Computed values

| compound | case | method | remark | result |
|---|---|---|---|---|
| an antiparallel bilayer of CdBr2 on InSe in AbbA CbA stacking | sites lettered from the bottom, anions in capitals, strained to a common lattice | optB86b-vdW | not checked against measurements; sensitive to the choice of valence shells | relative stacking energy (AbbA BaC set to zero) -3.04 meV per unit cell; interlayer distance between facing atomic planes 3.078 angstrom |
| antiparallel bilayer of SnS2 on GaS midway between AbbA BaC and AbbA CbA stacking | stacking sequence read from the bottom up, capital letters denote anions, lattice-matched by strain | HSE06-D3(BJ) on r²SCAN+rVV10 geometries | not checked against measurements; sensitive to the layer spacing, which this method didn't relax | relative stacking energy (AbbA BaC set to zero) 18.98 meV per unit cell |
| an antiparallel bilayer of HfS2 on GaS in AbbA CbA stacking | sites lettered from the bottom, anions in capitals, strained to a common lattice | optB86b-vdW | not checked against measurements; sensitive to the choice of valence shells | relative stacking energy (AbbA BaC set to zero) -14.67 meV per unit cell; interlayer distance between facing atomic planes 3.004 angstrom |
| an antiparallel bilayer of PtSe2 on GaSe in AbbA CbA stacking | sites lettered from the bottom, anions in capitals, strained to a common lattice | optB86b-vdW | not checked against measurements; sensitive to the choice of valence shells | relative stacking energy (AbbA BaC set to zero) -8.23 meV per unit cell; interlayer distance between facing atomic planes 2.986 angstrom |
| monolayer SnSe₂ on monolayer GaSe in antiparallel AbbA CbA stacking | stacking sequence read from the bottom up, capital letters denote anions, lattice-matched by strain | r²SCAN+rVV10 | not checked against measurements | relative stacking energy (AbbA BaC set to zero) -2.64 meV per unit cell; interlayer distance between facing atomic planes 3.205 angstrom; electrostatic potential difference (vacuum above minus vacuum below) -45.8 mV; interlayer shear mode of rigid layers 14.3 cm^-1; out-of-plane rigid-layer mode frequency 24.9 cm^-1; electron transfer from the bottom layer to the top layer 1.41 ×10¹² cm⁻² |
| antiparallel bilayer of CdI2-type CaCl2 on InSe midway between AbbA BaC and AbbA CbA stacking | stacking sequence read from the bottom up, capital letters denote anions, lattice-matched by strain | r²SCAN+rVV10 | not checked against measurements | relative stacking energy (AbbA BaC set to zero) 19.43 meV per unit cell; interlayer distance between facing atomic planes 3.230 angstrom; electrostatic potential difference (vacuum above minus vacuum below) 72.4 mV |
| antiparallel bilayer of PtS2 on GaS with its upper layer shifted 5/6 of the cell's long diagonal from AbbA AcB stacking | sites lettered from the bottom, anions in capitals, strained to a common lattice, AbbA BaC is at 1/3 | r²SCAN+rVV10 | not checked against measurements | relative stacking energy (AbbA BaC set to zero) 45.96 meV per unit cell; interlayer distance between facing atomic planes 3.483 angstrom; electrostatic potential difference (vacuum above minus vacuum below) -88.9 mV |